| Compound | Symmetry | System | Theory | Result |
|---|---|---|---|---|
| Mo<sub>3</sub>Fe<sub>3</sub>Ge<sub>2</sub> | Pmmm | - | DFT (PBE) | lattice constant a 3.340 Å; lattice constant b 4.074 Å; lattice constant c 8.152 Å; density 8.992 g/cm³; mean distance to the nearest neighbour 2.618 Å; shortest distance from Mo to its first shell of neighbours 2.594 Å |
| LaIrSi<sub>3</sub> | I4mm | - | DFT (r2SCAN) | lowest optical phonon at the zone centre (negative if imaginary) 115.5 cm⁻¹ |
| Ba<sub>4</sub>ZrSn<sub>3</sub>O<sub>12</sub> | Im-3m | - | rigid-ion Morse (force field) | longitudinal speed of sound in a polycrystal 6.424 km/s; transverse speed of sound in a polycrystal 3.698 km/s; elastic Debye temperature 504.6 K |
| CdSn2SSe2 | P3m1 | - | DFT (PBEsol) | bulk modulus 63 GPa |
| SiO<sub>2</sub> | Cc | +3.6% shear strain between [100] and [010] | DFT (PBEsol) | mean distance to the nearest neighbour 1.616 Å; shortest distance from O to its first shell of neighbours 1.611 Å; longest distance from O to its first shell of neighbours 1.624 Å |
| MgCdSTe | P3m1 | +2% biaxial strain in the (0001) plane | PW91 | calculated band gap 0.6 eV |
| calcite-type TiBO<sub>3</sub> | R-3c | - | DFT (PBE) | density of states within about 0.2 eV of the Fermi level 0.618 states/eV per atom; spin polarisation near the Fermi level 100 %; largest spin moment on one atom 0.924 μB |
| Cu<sub>2</sub>InGaO<sub>4</sub> | P-3m1 | +2.4% uniaxial strain along [1-100], other dimensions held | DFT (PBEsol) | lowest optical phonon at the zone centre (negative if imaginary) 44.79 cm⁻¹ |